DFT results

amorphous In-Ga-Zn oxide (In:Ga:Zn = 1:2:1), O atom (bonded to 2 Ga and 1 Zn at 1.82 to 1.96 Å), defect-free, quenched sample 8 | r²SCAN with semicore states (remark: such values missed their lab check; a learned potential made the glass) | NQCC C_Q for ¹⁷O: 5.75 MHz
hexagonal wurtzite Al0.75Y0.25N(0001) slab between the Hf-terminated (111) surfaces of two HfN electrodes shorted together, thickness = 8 cation planes, lower-concentration cation in ordered zigzag chains, misfit strain applied to the rock-salt HfN electrodes, abrupt interfaces and a single domain assumed | HSE06 band edges on the r²SCAN+rVV10 line-up (remark: this method missed its lab check) | electron Schottky barrier height with polarization pointing away from the interface: 0.71 eV | electron injection barrier at the electrode to which the polarization points: 1.21 eV | hole Schottky barrier height with polarization pointing away from the interface: 3.33 eV | hole barrier Φ_h at the interface with positive bound polarization charge: 2.83 eV
coherent periodic TiO2/SnO2 multilayer in the anatase structure with (001)-oriented layers, alternating 2 and 1 cation planes, zero stress | DFT-PBEsol (remark: not checked against measurements) | energy relative to 0.667 anatase TiO2 + 0.333 rutile SnO2: 152.7 meV per formula unit
Ruddlesden-Popper Sr4Zr3O10, (001) film at 0% biaxial strain, space group P21/c, the ideal Ruddlesden-Popper cell's axes a ≤ b, single domain at 0 K and fixed strain | DFT (LDA) (remark: not checked against measurements; the Ruddlesden-Popper cell can't hold tilts that may lower it) | out-of-plane differential permittivity averaged over fields from −1 to +1 MV/cm: 20.9 | induced polarization along the film normal at E = 1 MV/cm: 1.76 μC cm⁻² | out-of-plane energy storage density at 1 MV/cm: 0.88 J/cm³
La2Si2O7 glass, one Kr atom, saddle-point configuration at one amorphous cell's bottleneck, nearest atom 1.98 Å from the bottleneck center in the gas-free matrix, minimum penetrant–matrix distance Kr–O 2.78 Å | r²SCAN+rVV10 (remark: a learned potential made the glass; bonds of the glass change; the gas only turns or shifts at the saddle; a lower path may be missing) | Bader topological charge of Kr: -0.01 e | displacement of the most displaced atom of the amorphous host: 1.56 angstrom | strain energy E_strain of the host glass: 2.50 eV
Mo(110) (clean), band of the C-H stretch of CH3 bonded to C (the higher in wavenumber of 2 such; one mode per cell) at the reacting site before the step Et* → CH2=CH2* + H* (earlier: Et is adsorbed alone), 1.1 nm² supercell | r²SCAN+rVV10 (remark: not checked against measurements) | infrared intensity per cell for polarization perpendicular to the surface: 7.0 km/mol
monoclinic HfO2 (P21/c), interstitial Fe, net spin 3 μB at charge +3 and 4 μB at charge +2 | HISS + one-dimensional multiphonon theory with HSE06 coupling (remark: a lower electronic state was found; the host also self-traps holes; the repulsion is overstated; such values missed their lab check badly, and real capture can be far faster) | hole capture cross section by direct multiphonon emission at 300 K for the defect in charge state +2: 8.7e-21 cm²
HZO (HfZrO4) (Pc), C–La defect pair (C_{O}–La_{Zr}), polar orthorhombic phase, Hf and Zr in alternate (001) planes, charge -1, on the O site with 2 Hf at 2.13 to 2.25 Å and 2 Zr at 2.13 to 2.26 Å, atom: O with 1 Hf at 2.02 Å, 1 Zr at 2.06 Å and 1 La at 2.29 Å, 2.3 Å from the defect | r²SCAN ΔSCF (remark: such values missed their lab check) | O 1s BE shift referenced to the same crystallographic site in the pristine host: -0.53 eV | O 1s core-level binding energy shift relative to the average over O sites in the perfect crystal: -0.75 eV | O 1s initial-state CLS vs. the equivalent site in defect-free bulk: -0.55 eV | core-hole screening component of the oxygen 1s XPS chemical shift vs. the same crystallographic site in the defect-free crystal: 0.02 eV
Ir_5/SiO2(101) (α-cristobalite, 2.4 OSiMe3 nm⁻², 2.4 OH nm⁻²) | r²SCAN+rVV10 (remark: this method missed its lab check; reactions weren't searched for, so a lower one may exist) | energy of a surface-bond-breaking form relative to the ground-state intact form: -2.43 eV
pristine (100) face of TiC, ordered monolayer of the carboxylic acid C5H10O2 (R-COOH → RCOO* + ½ H2, R = butyl), molecular coverage 4.29 nm⁻², 2 per periodic cell | r²SCAN+rVV10 on rev-vdW-DF2 geometries (remark: not checked against measurements) | grafting energy per molecule from the vapour onto the ungrafted surface (favourable when negative): -1.32 eV | work function of the bare surface: 4.55 eV
zinc-blende ZnS(110), with one H2S for each top Zn, a third of them split into SH and H, band of the scissor of SH2 bonded to Zn (the lower in wavenumber of 2 such; one mode per cell) at the reacting site after the step S-H* + SiMe3(NMe2) → S-SiMe3* + HNMe2, 1.2 nm² cell | r²SCAN+rVV10 (remark: not checked against measurements; the product may have lower forms) | infrared intensity per cell for polarization perpendicular to the surface: 0.2 km/mol
Zr2Al2O7 glass, reaction Zr-O + H2 → Zr-H + H-O of one molecule with one Zr-O bond, one typical reaction site, bond length 2.21 Å, first shell of the attacked Zr: 7 O, of the leaving O: 2 Al and 1 Zr at 97° and 139° to the bond | r²SCAN+rVV10 (remark: barely checked against measurements; a learned potential made the glass; probably about 0.2 eV too low, to judge by coupled cluster on molecules; the search is unsure in glasses with a metal; the attacked bond doesn't fully break; a higher saddle may lie on the way) | reaction barrier measured from the free molecule and the empty glass: 2.42 eV
a-GaZnO (Ga:Zn = 2:1), O atom (bonded to 2 Ga and 1 Zn; 3.78 Å from the defect) at an O vacancy with one H 2.6 Å away (charge -1; as H on metal; the missing O was bonded to 3 Ga; the metals nearest to the vacant site are Ga at 1.4 Å, Ga at 1.6 Å, Ga at 2.2 Å, Ga at 3.4 Å and Zn at 3.4 Å) | LAK on r²SCAN geometries (remark: such values missed their lab check; a learned potential made the glass; metals trap two of the electrons) | NQCC C_Q for ¹⁷O: 4.76 MHz
tetragonal titanium trialuminide (Al3Ti) (I4/mmm), freestanding [110]-oriented nanowire, 0.47 nm in diameter,, D0_22, 6-atom period as Al4Ti2, competing magnetic configuration, largest site moment 0.91 μB, summed moment 1.84 μB | PBEsol on rescaled r²SCAN geometries (remark: partly reconstructed from the ideal cut) | energy per 6-atom cell relative to the spin state with moments of up to 1.21 μB summing to 2.52 μB: 0.011 eV
magnesium oxide (MgO), F–vacancy defect pair (F_{O}–Va_{Mg}), charge +1, spin 1, about Cs symmetry, nucleus: O with 6 Mg at 2.08 to 2.14 Å, 5.11 Å from the atom with the most spin, mean of 2 alike | DFT-HSE06 (remark: HSE06, which gave the structure, may spread the hole too far) | isotropic ¹⁷O HFCC: -1.07 MHz | anisotropic ¹⁷O hyperfine coupling constant b (A∥ = a + 2b): -2.64 MHz | C_Q(¹⁷O): -0.70 MHz | η_EFG: 0.48 | integrated spin magnetization in the atom's Voronoi volume: 0.029 electrons | atomic s spin population ρ_s (PAW sphere): 0.001 electrons
a 2-atom Mg cluster on bare RuO2(110), lowest flat-lying form | DFT-PBEsol (remark: the slab's magnetism may be an artefact) | r_min(Mg-Mg) within the cluster: 3.33 angstrom | shortest adsorbate–O(surface) distance: 2.07 angstrom | net Hirshfeld spin moment of the cluster: 0.0 Bohr magnetons | cluster adhesion energy referenced to the unrelaxed gas-phase cluster in its supported shape (positive means bound): 6.11 eV